Task: estimate the r2SCAN+rVV10 result for the band of the skeletal bend at N bonded to two C and Hf (mixed with the skeletal bend at Hf bonded to three N and two O; bend of OH bonded to Hf and Si; the 3rd highest in wavenumber of 3 such; one mode per cell) at the reacting site after the step O-H* + Hf(NEt2)4 → O-Hf(NEt2)3* + HNEt2 on OH-terminated α-cristobalite SiO2(101) with 4.9 single Si-OH groups per nm² (1.6 nm² surface cell) (remark: such values missed their lab check in r2SCAN+rVV10; the product may have lower forms).
Answer: harm. freq. 401 1/cm